Computed values

HgMnAl4Se8 (space group P-4) | r2SCAN+rVV10 | number of 5d electrons per mercury atom in filled states: 10 | DOS-weighted average of E − E<sub>VBM</sub> over occupied Hg 5d states: -6.29 eV | number of 3d electrons per manganese atom in filled states: 5.3 | DOS-weighted average of E − E<sub>VBM</sub> over occupied Mn 3d states: -2.47 eV | number of 3p electrons per aluminum atom in filled states: 1.7 | number of 4p electrons per selenium atom in filled states: 4.7
Rb3KVCl6 (space group R-3c) | r2SCAN+U+rVV10 | number of 4p electrons per rubidium atom in filled states: 6.0 | DOS-weighted average of E − E<sub>VBM</sub> over occupied Rb 4p states: -10.51 eV | number of 3p electrons per potassium atom in filled states: 6.0 | DOS-weighted average of E − E<sub>VBM</sub> over occupied K 3p states: -13.24 eV | number of 3d electrons per vanadium atom in filled states: 3.6 | DOS-weighted average of E − E<sub>VBM</sub> over occupied V 3d states: -0.78 eV
CaIrO<sub>6</sub>Rh (space group P-31c, #163) | r2SCAN meta-GGA | number of 4d electrons per rhodium atom in filled states: 6.9 | DOS-weighted average of E − E<sub>VBM</sub> over occupied Rh 4d states: -3.51 eV | number of 5d electrons per iridium atom in filled states: 6.2 | DOS-weighted average of E − E<sub>VBM</sub> over occupied Ir 5d states: -4.76 eV | number of 2p electrons per oxygen atom in filled states: 4.9 | DOS-weighted average of E − E<sub>VBM</sub> over occupied O 2p states: -3.74 eV
Ga<sub>5</sub>Rh<sub>6</sub>V (space group Cmmm, #65) | r2SCAN meta-GGA | number of 3d electrons per vanadium atom in filled states: 3.7 | normalized first moment of the occupied V 3d projected density of states about E<sub>F</sub>: -1.84 eV | number of 4d electrons per rhodium atom in filled states: 8.4 | normalized first moment of the occupied Rh 4d projected density of states about E<sub>F</sub>: -3.24 eV | number of 4s electrons per gallium atom in filled states: 1.0 | normalized first moment of the occupied Ga 4s projected density of states about E<sub>F</sub>: -8.16 eV
CRhTi<sub>3</sub> (space group Imma, #74) | r2SCAN meta-GGA | number of 3d electrons per titanium atom in filled states: 2.8 | normalized first moment of the occupied Ti 3d projected density of states about E<sub>F</sub>: -2.02 eV | number of 4d electrons per rhodium atom in filled states: 8.3 | normalized first moment of the occupied Rh 4d projected density of states about E<sub>F</sub>: -2.77 eV | number of 2p electrons per carbon atom in filled states: 3.5 | normalized first moment of the occupied C 2p projected density of states about E<sub>F</sub>: -3.40 eV
Ge<sub>2</sub>RuY (space group Immm, #71) | r2SCAN meta-GGA | number of 4p electrons per germanium atom in filled states: 2.7 | normalized first moment of the occupied Ge 4p projected density of states about E<sub>F</sub>: -2.97 eV
Na<sub>5</sub>NpO<sub>6</sub> (space group C2/m, #12) | r2SCAN meta-GGA | number of 6d electrons per neptunium atom in filled states: 1.8 | DOS-weighted average of E − E<sub>VBM</sub> over occupied Np 6d states: -2.95 eV | number of 5f electrons per neptunium atom in filled states: 3.5 | DOS-weighted average of E − E<sub>VBM</sub> over occupied Np 5f states: -1.74 eV | number of 2p electrons per oxygen atom in filled states: 4.8 | DOS-weighted average of E − E<sub>VBM</sub> over occupied O 2p states: -1.60 eV
C<sub>3</sub>Ti<sub>2</sub>W (space group C2/m, #12) | r2SCAN meta-GGA | number of 3d electrons per titanium atom in filled states: 2.7 | normalized first moment of the occupied Ti 3d projected density of states about E<sub>F</sub>: -3.97 eV | number of 5d electrons per tungsten atom in filled states: 4.6 | number of 2p electrons per carbon atom in filled states: 3.4 | normalized first moment of the occupied C 2p projected density of states about E<sub>F</sub>: -4.37 eV